Ga2Al5IrO12 in P-1; HSE06 with spin-orbit coupling where it matters, at 300 K; m*_DOS,e (HSE06) 0.38 m₀
Ni₃Ga₃Ge in R-3m, no. 166; r²SCAN; volume per atom 13.3 A^3/atom
BeSiAs₂ in Pna2₁, no. 33, H at an interstitial site; the study of a defect (r2SCAN, against HSE06's band edges); formation energy of the defect with the Fermi level at mid-gap, under growth conditions that favour it 1.88 eV
Rb3SrIO6 in R-3c; r2SCAN, with faces that a learned potential relaxed and DFT didn't; nanoparticle formation energy ΔE_f at a size of 5 nm, using slab models relaxed only with a machine-learned interatomic potential -1.499 eV per atom
Hf₃TiGe₇TcF₃₂ in Cm, no. 8; optB88-vdW; heat of formation -2.88 eV per atom
FrScTe₂ in C2/c, no. 15; r²SCAN; total magnetic moment per atom 0.00 μB/atom
ZnSCl₂ in R3, no. 146; r2SCAN+U, scaled to measurement; Mn²⁺ luminescence energy from r2SCAN+U 2.29 eV
BaAg2SiSe3S in Cm; r²SCAN; theoretical VBM–CBM gap 0.92 eV
Ba₅LaZn₂Ta₄O₁₈ in P3, no. 143; r²SCAN; bulk modulus 158 GPa
NaVO₃ in Cmcm, no. 63; r2SCAN+U+rVV10; heat of formation -2.34 eV per atom; vs experiment: NaVO3 (C2/c): formation enthalpy -1145.8 kJ/mol, or -2.3751 eV/atom (298 K)
Ir₂InGa in P4/mmm, no. 123, H at an interstitial site; r²SCAN; interstitial hydrogen binding energy -0.73 eV; V(host + one H atom) − V(host) 5.0 Å³; net cell magnetic moment change ΔM for one added H atom 0.00 Bohr magnetons
Cd₇Zn₂S₈Cl₂ (001) surface in P-4m2, no. 115; band alignment in G0W0 (on r2SCAN's bands); IP (G0W0, most stable surface) 8.11 eV; EA (G0W0) 5.35 eV